First-principles data

- iridium in Fm$\bar{3}$m, H adatom on the (111) surface, H adsorbed at the close-packed B step (triangular microfacet) of unreconstructed stepped (332) with 12.5 Å wide terraces, coordinated to 2 edge Ir, one adsorbate every 8.1 Å along the step: DFT-PBEsol (remark: not checked against measurements) energy relative to the most stable terrace site -0.14 eV
- cobalt in Fm$\bar{3}$m, Cl adatom on the (111) surface, Cl adsorbed at the close-packed B step (triangular microfacet) of unreconstructed stepped (332) with 11.3 Å wide terraces, coordinated to 2 edge Co, one adsorbate every 7.3 Å along the step: DFT-PBEsol (remark: not checked against measurements) energy relative to the most stable terrace site -0.24 eV